Calculated properties

## a-InGaZnO4 obtained at a quenching rate of 3 K ps⁻¹, Ga atom (bonded to 4 O; 3.95 Å from the defect) at an O vacancy holding one H (charge -1; as H on metal; the missing O was bonded to 2 Ga and 1 Zn; nearest metals Zn at 1.4 Å, Ga at 1.4 Å, Ga at 2.0 Å, Zn at 3.4 Å and Zn at 3.7 Å)
HSE06 on r²SCAN geometries results
remark: such values missed their lab check; a learned potential made the glass; it may ionize in a larger cell; metals trap two of the electrons, and in HSE06 such forms are almost never as stable as charge +1
C_Q(⁷¹Ga): -9.3 MHz